## CuCaAs (space group I41md)
PBEsol results
heat of formation: -0.77 eV atom⁻¹

## Mo4Se6TeS (space group P1)
HSE06+D3(BJ) results
heat of formation: -0.60 eV atom⁻¹

## Ni4Zn (space group I4/m)
PBEsol results
heat of formation: -0.10 eV atom⁻¹

## BiZn4Sr4As3F4 (space group I4mm)
SevenNet-0 (machine-learned potential) results
heat of formation: -1.81 eV atom⁻¹

## Sn2TaTi3 (space group P-3m1)
r2SCAN results
heat of formation: -0.33 eV atom⁻¹

## Al3Cu8Ru (space group P3m1)
vdW-DF3-opt2 results
remark: doubtful: it includes the strain energy of another functional's geometry
heat of formation: -0.15 eV atom⁻¹

## La3B4 (space group Immm)
PBEsol results
heat of formation: -0.31 eV atom⁻¹

## BiNi2S (space group Pmma), two-dimensional (2D) nanosheet, 1 layer
rev-vdW-DF2 results
heat of formation: -0.22 eV atom⁻¹

## Zn2IrTa (space group I-4m2)
LDA results
remark: doubtful: it includes the strain energy of another functional's geometry
heat of formation: -0.26 eV atom⁻¹

## Pb3SnPt12 (space group Im-3m)
PET-OMAD-S (machine-learned potential) results
heat of formation: -0.17 eV atom⁻¹

## Zn2CdMgSe3S (space group Cm)
LDA results
remark: doubtful: it includes the strain energy of another functional's geometry
heat of formation: -0.78 eV atom⁻¹

## Hf3GeN2 (space group P63/mmc)
r2SCAN results
heat of formation: -1.42 eV atom⁻¹

## MnNiP (space group P4/nmm)
LDA results
remark: doubtful: it includes the strain energy of another functional's geometry
heat of formation: -0.44 eV atom⁻¹

## Al2SrTe4 (space group I422)
r2SCAN results
heat of formation: -1.00 eV atom⁻¹

## Ag2InGaSeTe3 (space group P1)
AM05 results
heat of formation: -0.25 eV atom⁻¹

## In8Ir3Cu (space group Pm-3m)
r2SCAN+D3(BJ)-ATM+SOC results
heat of formation: -0.22 eV atom⁻¹